Computed values

Mg3Hf2Zr4In3 (space group P-1); GGA-PBEsol; density of states within about 0.4 eV of the Fermi energy 0.816 states/eV per atom; maximum zone-centre vibrational frequency of the computational cell 274.8 cm⁻¹; formation energy referenced to the P4/mmm phases of MgZr<sub>2</sub>In and MgHf<sub>2</sub>In -2.027 meV per atom
Ga1 Pd2 Y3 (space group P4/mmm); PBEsol+DMFT; maximum long-time d-shell magnetic moment in the paramagnetic phase 0.000 Bohr magnetons; maximum equal-time d-shell moment 0.746 Bohr magnetons; mass enhancement m*/m 1.005
Au2 Ga1 Mn1 (space group Fm-3m), lattice fixed to that of MnCu<sub>2</sub>Ga; HSEsol; density of states within about 0.2 eV of the Fermi energy 0.263 states/eV per atom; spin polarization around the Fermi energy -23.67 %; highest spin moment of any atom 4.034 Bohr magnetons
Fe1 Mn2 Ti3 (space group P4/mmm), +1.5% biaxial strain parallel to (001); GGA-PBEsol; magnetic moment per atom 0.20 μB per atom
C1 Ca1 Ni1 (space group P4<sub>2</sub>/mmc), lattice fixed to that of CaNiN; HSE12s; density of states within about 0.2 eV of the Fermi energy 0.283 states/eV per atom; spin polarization around the Fermi energy 1.87 %; highest spin moment of any atom 0.169 Bohr magnetons
rhombohedral BaTiO<sub>3</sub>, external pressure of 15 GPa; r²SCAN; elastic stiffness c44 142.0 GPa; VRH Poisson's ratio 0.252; longitudinal sound velocity v<sub>l</sub> (polycrystalline) 8.200 km s⁻¹; transverse elastic wave velocity in the polycrystal 4.721 km s⁻¹; Debye temperature (elastic) 683.6 K [experimental value: BaTiO3 (P4mm) at ambient pressure: Poisson's ratio 0.31 (ceramic, density 5.5 g/cm3), longitudinal speed of sound 5.65 km/s (density 5.5 g/cm3), transverse speed of sound 3.03 km/s (density 5.5 g/cm3)]
Cd1 Cu2 Se1 Si1 Te3 (space group Cm), [100] axis strained uniaxially by -2%; HSE; calculated min. direct gap 1.292 eV; E<sub>strained</sub> − E<sub>unstrained</sub> 2.205 meV per atom; longitudinal stress in uniaxial tension (+) or compression (−) -1.323 GPa
Cd2 Hg1 Mg1 Te4 (space group P-42m), external pressure of 4 GPa; MACE-MPA-0 (machine-learned potential) (remark: without LO-TO splitting); highest optical phonon frequency at Γ 259 cm⁻¹
Bi2 O4 Sr1 (space group C2/m), [001] axis strained uniaxially by +2%; PET-MAD-S 1.6+D3(BJ) (machine-learned potential); lowest zone-centre optic mode frequency (negative when imaginary) 38.17 cm⁻¹
Ge4 Ta1 V1 (space group C2/m); PBEsol+DMFT; maximum long-time d-shell magnetic moment in the paramagnetic phase 0.203 Bohr magnetons; maximum equal-time d-shell moment 1.901 Bohr magnetons; mass enhancement m*/m 1.147
Hf2SnS4Se2 (space group P-3m1); r2SCAN+D3(BJ)-ATM (remark: without LO-TO splitting); highest optical phonon frequency at Γ 323 cm⁻¹
B5NAs4 (space group Imm2); TM; calculated bandgap energy 0.35 eV